Calculated properties

the reaction SiBr2Cl2* → SiBrCl2* + Br* on Si-terminated TiSi(210) (axes b < c < a) / optB88-vdW//rev-vdW-DF2 (remark: not checked against measurements) / reaction energy at infinite separation of the adsorbed species: -1.86 eV
4H-SiC(0001), with one OH on each top Si atom, reaction O-H* + Hf(NMe2)4 → O-Hf(NMe2)3* + HNMe2 (first ligand exchange), 0.98 nm² cell / ωB97M-V//r2SCAN+rVV10 (remark: not checked against measurements; on the hexagonally stacked one of this polytype's two terraces; other bonds change too) / net reaction energy including product desorption, from separated reactants to separated products: -2.59 eV / pre-desorption reaction energy, from separated reactants to adsorbed products: -2.14 eV
a-Si$_3$N$_4$ with 4.3 NH$_2$/nm² and 4.3 NH/nm², reaction C6H4N3* + H2O → benzotriazole + OH* at a full inhibitor layer of benzotriazole (bound by benzotriazole + NH2* → C6H4N3* + NH3; 3.4 per nm²), slab cell with a surface area of 1.16 nm² / optB88-vdW//r2SCAN+rVV10 (remark: r2SCAN+rVV10 missed its lab check on layers' densities and losses; its edge-sharing tetrahedra may be unusually reactive; one patch of a glass that a learned potential made; the slab has a lower form) / reaction energy from the separated reactants to the adsorbed products: -0.70 eV / net reaction energy with reactants and products at infinite separation: -0.14 eV / product desorption energy: 0.56 eV
reaction MoCl$_5$* + SiCl$_3$* → MoCl$_4$* + SiCl$_4$* on the Si-terminated Mo$_3$Si(110) surface / RPBE//rev-vdW-DF2 (remark: this method puts whole depositions too far uphill) / reaction energy at infinite separation of the adsorbed species: 0.48 eV
CH$_3$C(O)O(a) → CH$_2$C(O)O(a) + H(a) on the Rh(111) facet / r2SCAN+rVV10//rev-vdW-DF2 (remark: not checked against measurements; the slab's lower magnetic state isn't used) / reaction energy at infinite separation of the adsorbed species: 0.23 eV
dissociation of adsorbed SiCl$_2$F$_2$ into adsorbed SiClF$_2$ and an adsorbed Cl atom on Ni-terminated δ-Ni$_2$Si(100) (axes b < a < c) / optB88-vdW//rev-vdW-DF2 (remark: not checked against measurements) / reaction energy at infinite separation of the adsorbed species: -1.09 eV
CH$_2$CCHCHCHCHCC(ads) → CH$_2$CCHCH(ads) + CHCHCC(ads) on PtSi(011) with Si termination, axes b < a < c / rev-vdW-DF2 (remark: not checked against measurements) / reaction energy at infinite separation of the adsorbed species: -0.12 eV
reaction Mo(HN(CH3)2)(N(CH3)2)2N* → Mo(N(CH3)2)2N* + HN(CH3)2* on Mo/N-terminated β-Mo2N(001) / optB88-vdW//rev-vdW-DF2 (remark: this method puts whole depositions too far uphill) / reaction energy at infinite separation of the adsorbed species: -0.37 eV
dissociation of adsorbed cyclo[CH(SiI$_3$)CHCHCHCH] into adsorbed Cp and SiI$_3$ on Si-terminated IrSi(011) (lattice parameters b < a < c) / rev-vdW-DF2 (remark: not checked against measurements) / reaction energy at infinite separation of the adsorbed species: -1.05 eV
reaction N2* → 2 N* on Al-terminated θ-CuAl2(001) / optB88-vdW//rev-vdW-DF2 (remark: not checked against measurements; the surface itself rearranges) / reaction energy at infinite separation of the adsorbed species: -2.65 eV
Cl-covered NiAl(110) (4.3 Cl/nm² on the terrace), etch step *NiCl + *Cl → NiCl2(g) (the Ni is an adatom, and takes Cl from the terrace), A = 0.92 nm² per surface cell / r2SCAN+rVV10 (remark: not checked against measurements; the open-shell product is less sure) / ΔE$_r$ for forming the separated products: 2.66 eV / desorption energy of the gaseous product from its lowest adsorbed form found: 3.03 eV
NH$_2$(a) → NH(a) + H(a) on the Ru(0001) facet / r2SCAN+rVV10//rev-vdW-DF2 (remark: not checked against measurements) / reaction energy at infinite separation of the adsorbed species: -0.77 eV